Computed values

1. (100)-oriented monoclinic CrRu₂ surface in C2/m, film 9.3 angstroms in thickness: r2SCAN+rVV10 work function φ 4.49 eV
2. CuGe2As3 in Cc, (010) surface, 5.9 Å film: r2SCAN (remark: doubtful) work function φ 5.00 eV
3. Si₂Te₃, two-dimensional structure: PBEsol (remark: doubtful) work function φ 4.65 eV
4. Au3Cu2In in Cmmm, (010) surface, 6.5 Å film: r2SCAN+SOC (remark: doubtful) work function φ 4.54 eV